First-principles data

Q: What does PBEsol give for the band of the wag of OH2 bonded to Mg (mixed with the rock of OH2 bonded to Mg; skeletal bend at Si bonded to four O; one mode per cell) at the reacting site before the step Mg-O-H* + Hf(NMe2)4 → Mg-O-Hf(NMe2)3* + HNMe2 (earlier: MgCp2 binds at O-H and loses Cp as CpH, then H2O replaces the grafted group's Cp with OH, releasing CpH) on SiO$_{2}$(101) (α-cristobalite, 4.9 single silanols/nm²) (computational cell 1.6 nm² in area) (remark: not checked against measurements; other bonds also changed, which the equation doesn't show; rough, from few k-points)?
A: The infrared intensity (per cell, summed over both in-plane directions) is 10 km/mol.

Q: What does rev-vdW-DF2 give for the band of the antisymmetric stretch of H bonded to two B (the higher in wavenumber of 2 such; one mode per cell) at the reacting site after the step Si-H* + B2H6 → Si-B2H5* + H2 on H/Si(100)-(2×1) at 1 ML coverage (one H on each dimerized Si) (computational cell 1.2 nm² in area) (remark: not checked against measurements; the product may have lower forms)?
A: The infrared intensity (per cell, field normal to the surface) is 0.1 km/mol.